DFT results

CaLaAgSeS2(013) surface (space group Pnma, orthorhombic); r²SCAN; surface energy per unit area 0.59 J/m²
Te7S(10-10) surface (space group P3_221, trigonal); r2SCAN+rVV10; surface energy per unit area 0.20 J/m²
PaTa2B3O12 (space group I41/amd), (114) surface; r²SCAN; surface energy per unit area 0.80 J/m²
Nb5PS4(0001) surface (space group P-6m2, hexagonal); r²SCAN; surface energy per unit area 1.13 J/m²
Cs6AuCd intermetallic (space group Amm2, orthorhombic), (111) face; r2SCAN+rVV10; surface energy per unit area 0.13 J/m²
phosphonium bromide (PH4Br) (space group P4/nmm, tetragonal), (100) face; r2SCAN+rVV10; surface energy per unit area 0.24 J/m²
Sc4AsS3(001) surface (space group I4/mmm, tetragonal); r²SCAN; surface energy per unit area 0.63 J/m²
potassium cuprate(III) (KCuO2) (space group Pmmm, orthorhombic), (210) face; r²SCAN; surface energy per unit area 0.34 J/m²
ZnAl2GeN4(112) surface (space group I-4, tetragonal); r²SCAN (remark: may be polar); surface energy per unit area 2.84 J/m²
FeSeS (space group Pmn21), (010) surface, no spin; r2SCAN+rVV10; surface energy per unit area 1.39 J/m²
LiNbGa2 intermetallic (space group P4/mmm, tetragonal), (311) face; r²SCAN; surface energy per unit area 1.58 J/m²
Sr2LaCu3O7 (strontium lanthanum copper oxide) (space group Pmmm, orthorhombic), (101) face; r²SCAN; surface energy per unit area 0.91 J/m²
NiFe2PdO6 (nickel iron palladium oxide) (space group R3, rhombohedral), (01-12) face; r2SCAN+U (remark: may be polar); surface energy per unit area 1.36 J/m²
tricalcium tungstate (Ca3WO6) (space group Pc, monoclinic), (110) face; r2SCAN+U; surface energy per unit area 1.15 J/m²
In3S4 (indium sulfide) (space group C2/m, monoclinic), (100) face; r²SCAN; surface energy per unit area 0.12 J/m²
pyrochlore gadolinium stannate(110) surface; r²SCAN; surface energy per unit area 2.04 J/m²
NiPtS2Cl2(10-14) surface (space group P-3m1, trigonal); r2SCAN+rVV10; surface energy per unit area 0.69 J/m²
Os2TiAl intermetallic (space group Fm-3m, cubic), (100) face; GGA-PBEsol; surface energy per unit area 3.14 J/m²
SmHfZr4GeNbO16(010) surface (space group P222_1, orthorhombic); r²SCAN; surface energy per unit area 1.07 J/m²
Sc12C5S7(131) surface (space group P2/m, monoclinic); r²SCAN; surface energy per unit area 0.92 J/m²
ErWB4 (erbium tungsten boride) (space group P6/mmm, hexagonal), (10-13) face; r²SCAN; surface energy per unit area 2.20 J/m²
Co5Te8 (space group P-3m1), (10-10) surface; r²SCAN; surface energy per unit area 0.65 J/m²
TiWRe2 intermetallic (space group Fm-3m, cubic), (110) face; r²SCAN; surface energy per unit area 3.44 J/m²
Ta3W4B2 (tantalum tungsten boride) (space group Cmmm, orthorhombic), (041) face; r²SCAN; surface energy per unit area 3.93 J/m²